First-principles data

Formula & System & Theory & Remark & Result \\
\hline
Mn substituting for Cu at the coincidence interface of Al-terminated θ-CuAl2(001) with Ta-terminated WC-type TaN(0001) & substituting on the most compressed Cu site, one solute atom per 1.08 nm², matched at 3:15 surface cells, rotated by 15°, TaN strained by 0.1% and -3.7% & r²SCAN & not checked against measurements; an idealized interface, with no sites tried inside the TaN & E$_{seg}$ relative to a substitutional site in bulk CuAl$_{2}$ (negative if bound) 0.25 eV \\
Zn replacing Al at the (211) twin in θ CuAl$_{2}$ & Γ = 1/0.74 atoms/nm² & RPBE & not checked against measurements & segregation energy at the most stable site, relative to a substitutional site in bulk CuAl$_{2}$ (negative = favorable segregation) -0.19 eV \\
Ag substituting for Al at the coincidence interface of Al-terminated θ-CuAl2(001) with two sheets of graphene & substitution on the most open Al site at one solute atom per 1.08 nm², 3:20 surface-cell supercell, twisted 15°, graphene strained by 3.5% and -0.4% & r2SCAN+rVV10 & not checked against measurements; an idealized interface, with no sites tried inside the graphene & E$_{seg}$ relative to a substitutional site in bulk CuAl$_{2}$ (negative if bound) -0.26 eV \\